Computed values

According to PBEsol, GaAl4As2Sb3 [I-4m2] has a reciprocal of the direction-averaged inverse hole effective mass of 0.165 m₀, a shear modulus (VRH average) of 32.12 GPa, an E_VRH of 81.59 GPa, an elastic constant C11 of 108.5 GPa and an elastic constant C12 of 25.01 GPa. At the N12 level, the Li-Nb-Os-Pb compound LiNbOsPb [F-43m] shows a reciprocal of the direction-averaged inverse hole effective mass of 0.490 m₀, a shear modulus (VRH average) of 67.60 GPa, an E_VRH of 178.7 GPa, an elastic constant C11 of 233.9 GPa and an elastic constant C12 of 133.3 GPa. According to PBEsol, CsTlCuAgBr3Cl [P1] has a reciprocal of the direction-averaged inverse hole effective mass of 1.407 m₀, a shear modulus (VRH average) of 3.32 GPa, an E_VRH of 8.89 GPa, a maximum phonon frequency at Γ (simulation cell) of 376.9 1/cm, an enthalpy of mixing ΔH_mix from the P1 end members CsTlCu2Br3Cl and CsTlAg2Br3Cl of -5.433 meV atom⁻¹ and a Voigt-Reuss-Hill Poisson ratio ν_VRH of 0.340. According to r2SCAN+D3(BJ), the magnesium aluminum selenide MgAl2Se4 [I-4] (remark: doubtful) has a reciprocal of the direction-averaged inverse hole effective mass of 1.336 m₀. According to TASK, KMgN3O6 [R3] (remark: doubtful) has a reciprocal of the direction-averaged inverse hole effective mass of 3.593 m₀. At the r2SCAN level, the magnesium mercury zinc sulfide Mg2HgZnS4 [R3m] shows a reciprocal of the direction-averaged inverse hole effective mass of 0.515 m₀. At the r2SCAN+SOC level, Zn3PBrI2 [Pm] shows a reciprocal of the direction-averaged inverse hole effective mass of 0.431 m₀. According to r2SCAN, Ba3WO6 (tribarium tungstate) [R-3] (remark: doubtful) has a reciprocal of the direction-averaged inverse hole effective mass of 3.994 m₀. At the r2SCAN+D3(BJ) level, Al2P2SeS5 [Cm] (remark: doubtful) shows a reciprocal of the direction-averaged inverse hole effective mass of 0.527 m₀. According to BLYP, the strontium calcium indium oxide SrCaIn4O8 [F-43m] (remark: doubtful) has a reciprocal of the direction-averaged inverse hole effective mass of 2.128 m₀. At the r2SCAN level, Sr2PbO4 [P21/m] (remark: doubtful) shows a reciprocal of the direction-averaged inverse hole effective mass of 3.143 m₀. At the r2SCAN-L level, Cs2NaAsBrCl5 [I4mm] (remark: doubtful) shows a reciprocal of the direction-averaged inverse hole effective mass of 2.377 m₀.